Calculated properties

crystal, case, theory, remark, "O 1s core-level binding energy (CLBE, from the surface's pre-adsorption vacuum level, aligned to one measured peak) [eV]", XPS chemical shift of O 1s from the substrate component [eV]
hydroxylated (1̄11) facet of m-HfO₂ bearing 2.3 terminal and 2.3 bridging OH groups plus 2.3 adsorbed H₂O per nm², "surface O atom (bonded to 2 H and Hf; donating an H bond to F; 0.2 Å below the adsorbate-free surface's top heavy atom) beside reacted hexafluorobutadiene (split into F (on Hf) and C4F5 (on O)), adsorbed at a surface density of 0.76 × 10¹⁴ per cm²", PBEsol ΔSCF on r2SCAN+rVV10 geometries, "its lab check passed, but had no case like this; other products may be lower", 538.75, 3.86